At the r2SCAN+rVV10 level, a Pca2_1 Hf0.5Zr0.5O2(111) ferroelectric capacitor with Pt(111) electrodes under short-circuit boundary conditions (6 cation planes thick, ordered alloy, fcc Pt strained to fit the film, abrupt single-domain model, polarization counted from cubic fluorite, with Nb in place of all the outermost cations and 1/2 O added for each outermost cation at its top interface, polarized toward the top interface, at the interface that the polarization points toward) (remark: not checked against measurements; an electrode reconstructed; the film became distorted at an interface; the film reconstructed here) shows an areal density of contacts from the film's O to the electrode's Pt of 8.8 per nm², a shortest length of contacts from the film's O to the electrode's Pt of 2.04 Å, a mean length of contacts from the film's O to the electrode's Pt of 2.17 Å, an areal density of contacts from the film's Nb to the electrode's Pt of 15.5 per nm², a shortest length of contacts from the film's Nb to the electrode's Pt of 2.78 Å and a mean length of contacts from the film's Nb to the electrode's Pt of 3.16 Å.